{"formula": "amorphous InGaZnO4 of low density (5.53 g/cm³)", "case": "O atom (bonded to 1 Ga and 2 Zn; to 1 Ga and 3 Zn without the defect; 3.49 Å from the defect) at interstitial H (charge -1; as a hydroxyl; nearest metals Ga at 2.2 Å, Zn at 2.4 Å, In at 2.7 Å, Ga at 2.8 Å and Zn at 2.9 Å)", "xc": "DFT-r2SCAN", "remark": "not checked against measurements; a learned potential made the glass; metals trap two of the electrons, and in HSE06 such forms are almost never as stable as charge +1; includes a lasting rearrangement of the glass; without the cell's charged background, about 0.2 eV higher per unit of positive charge; with the core hole its sign may differ", "initial-state O 1s binding energy relative to the average for oxygen in the defect-free film [eV]": -0.29, "initial-state chemical shift of the O 1s XPS binding energy from the same atom's defect-free value [eV]": -0.43}
{"formula": "filled beta-Mn-type Mo3Pt2N", "case": "r2SCAN structure", "xc": "r2SCAN + Boltzmann transport with a constant mean free path", "remark": "this method missed its lab check; the bands' parts of the mean Hall coefficient nearly cancel, so unequal scattering could change even its sign", "initial slope dρ_H/dB of the ordinary Hall resistivity at 295 K (negative if electron-like) [×10⁻¹⁰ m³/C]": -2.72}
{"formula": "HfO2/GaAs(110) stack", "case": "Ga atom (bonded to 4 As at 2.44 to 2.46 Å; 7.1 Å into the GaAs from the interface) in a stack", "xc": "r2SCAN ΔSCF on HSE06 geometries", "remark": "atoms' shifts narrowly missed their lab check; one small model of the interface", "Ga 2p XPS peak shift toward higher binding energy from the average position inside the GaAs [eV]": 0.01}
{"formula": "α-cristobalite SiO2(101) with 4.9 single silanols per nm²", "case": "surface O atom (bonded to Si, and to Si of the adsorbate; 0.1 Å above the adsorbate-free surface's top heavy atom) beside the adsorbed product of the step O-SiH(NMe2)2* + H → O-SiH(NMe2)* + HNMe2 (earlier: SiH(NMe2)3 binds at O-H and loses NMe2 as HNMe2), coverage 0.61 per nm²", "xc": "r2SCAN on r2SCAN+rVV10 geometries", "remark": "the product may have lower forms", "Bader charge on O in the ground state [e]": -1.62, "Bader charge of O with the core hole (hole charge included) [e]": -0.92}
{"formula": "gas-phase formation of CH3N(CH3)SiH2SiCl3 and H2 from SiH3N(CH3)2 and SiHCl3 by silylation", "xc": "r2SCAN-D4//ωB97X-D3(BJ)", "remark": "not checked against measurements", "enthalpy of the singlet transition state relative to the separated reactants at 298 K [kJ mol⁻¹]": 183.7}
{"formula": "gas-phase dissociative electron attachment e⁻ + ZnH(OSiMe3) → Zn(OSiMe3) + H⁻", "xc": "B2GP-PLYP-D3(BJ)//ωB97X-D3(BJ)", "remark": "not checked against measurements", "0 K thermochemical threshold energy [eV]": 2.89}
{"formula": "nickel monoaluminide (NiAl)", "sg": "Pm-3m, No. 221", "case": "antisite mixing between the sublattices, long-range order parameter 0.51, where 1 is ordered and 0 random, atoms at rest, averaged over directions", "xc": "PBEsol + Kubo-Greenwood", "remark": "not checked against measurements; a cell changed shape, which a film might not allow", "residual electrical resistivity [μΩ-cm]": 69.9}
{"formula": "Ta guest atoms at the symmetric (11-22)[1-100] tilt boundary of hcp Ru", "case": "substituting for Ru, 1.06 solute atoms per nm²", "xc": "DFT-r2SCAN", "nearest-neighbor Ta-Ru distance (shortest) [Å]": 2.67, "q_Bader(Ta solute) [e]": 1.41, "change in grain boundary normal expansion with respect to the clean boundary [Å]": 0.02}
{"formula": "an interstitial O2 molecule in amorphous In-Ga-Zn oxide (In:Ga:Zn = 2:1:3)", "case": "at a site beside a void where it rests at charge 0 as a triplet O2 molecule, with O bonded to Zn at 2.32 Å, and O bonded to Zn at 2.35 Å", "xc": "HSE06 (relaxed in HSE06)", "remark": "a learned potential made the glass; not checked against measurements, and a related check on crystals missed; one site in one model", "(-/2-) charge transition level below the CBM [eV]": 0.91}
{"formula": "perovskite-type SrTiO3", "case": "(110) film clamped to the lattice of BaSnO3, space group Cc", "xc": "DFT-PBEsol", "remark": "not checked against measurements", "deformation energy vs. the unstressed lattice [meV per formula unit]": 304.3, "avg. in-plane stress (tensile +, compressive −) [GPa]": 11.8, "externally imposed biaxial lattice strain (tension taken as positive) [%]": 5.89}
{"formula": "regular O atom near the interface of amorphous Al2O3 on ZnO(11-20)", "case": "1.3 Å into the amorphous Al2O3 from interface 2, total charge +1, reaction: O-H → H on another O, sought towards the channel's middle", "xc": "HISS", "remark": "one path at one site in one model; the reactants have a lower arrangement; not checked against measurements", "ETS − EIS [eV]": 0.08, "ΔE = E_final − E_initial [eV]": -0.48}
{"formula": "YPt2Si2", "sg": "P4/nmm, No. 129", "case": "r2SCAN structure", "xc": "LAK + Boltzmann transport with a constant mean free path", "remark": "the same calculation in r2SCAN missed its lab check", "apparent carrier conc. n_Hall at 295 K (from magnitude of avg. RH) [×10²² cm⁻³]": 6.19, "carrier Hall mobility normalised to a mean free path of 1 nm at 295 K [cm² V⁻¹ s⁻¹]": 0.828}